According to r²SCAN, rutile-type ruthenium dioxide has a width of the hyperbolic range of photon energy of 0.00 eV, a chroma C* of 21, a lightness L* of 66, a redness a* of 7, a yellowness b* of 19 and a least plasma energy over polarisations of 2.77 eV. According to DD-r²SCANH with spin-orbit coupling, rubidium copper oxide (RbCuO) (Cmcm, orthorhombic) has an excess of the least direct gap over the band gap by DD-r2SCANH of 0.05 eV. At the r²SCAN+D4 level, WC-type zirconium monotelluride shows a density of 7.55 g/cm³, an energy above competing phases of -41 meV/atom and a states at Fermi level of 0.12 per eV per atom. At the r²SCAN level, hexagonal niobium disilicide shows an energy of formation of -0.54 eV per atom. In experiments on it, the formation enthalpy is -134.2 kJ/mol. At the r²SCAN+rVV10 level, zirconium triselenide (P21/m, monoclinic) shows a mean width of the phonons, as a share of their frequency, in r2SCAN with dispersion forces at 300 K of 2.1 %, a ratio of the lattice thermal conductivity in r2SCAN with dispersion forces at 300 K in the best direction to that in the worst of 8.5, a free path beyond which half of the heat is carried at 300 K by the Boltzmann equation in r2SCAN of 32.7 nm, a mean lattice thermal conductivity with one isotope of each element at 300 K by the Boltzmann equation in r2SCAN of 4.52 W/(m K), a share of the heat-carrying phonons' scattering that is by four-phonon collisions at 300 K by the Boltzmann equation in r2SCAN of 13 % and a lattice thermal conductivity in r2SCAN with dispersion forces at 300 K in the best direction of 7.9 W/(m K). According to r²SCAN, indium tin telluride (In2Sn2Te5) (P-3m1, trigonal) has an energy of formation of -0.32 eV per atom. At the r²SCAN+D3 level, SbBr3 (R3c) shows an energy of formation of -0.64 eV per atom. Experimentally, SbBr3 (orthorhombic) has a formation enthalpy of -259.4 kJ/mol (298 K). According to PBE, for the best-conducting or the mean polarisation, Mg2Pd (Pnma) (wavelength: 633, thickness: 10) has an energy of the lowest plasmon for the best-conducting or the mean polarisation of 12.41 eV. At the r²SCAN level, strontium calcium titanium oxide (SrCaTiO4) (I4mm, tetragonal) shows a holes' distance to the next band at their edge of 0.31 eV, an electrons' least distance to the next band, among the states near their edge of 0.76 eV, a holes' least distance to the next band, among the states near their edge of 0.19 eV, a distance from the electrons' edge to the other spin's of 0.00 eV and a distance from the holes' edge to the other spin's of 0.00 eV. According to r²SCAN, rubidium tellurite (P-3, trigonal) has an energy of formation of -1.61 eV per atom. At the r²SCAN+rVV10, from the optical spectrum level, potassium copper phosphide (KCu4P2) (R-3m, rhombohedral) (wavelength: 633, thickness: 10) shows a plasma energy of the free electrons of 4.11 eV. At the r²SCAN level, Ca4Li2Si2O9 (I-42m, tetragonal) shows a net moment of 0.00 μB per atom.